When Co1 Ir2 Ru3 (space group P$\bar{3}$m1) is calculated with HSE06, the density of states within about 0.2 eV of the Fermi level is 0.625 states/eV per atom, the spin polarisation near the Fermi level is 9.78 % and the largest spin moment on one atom is 2.215 μB.